GdTa₃O₉ (Pnma, no. 62) by r2SCAN meta-GGA -> log-log slope of magnetic moment versus volume 0.02, incompressibility K 183 GPa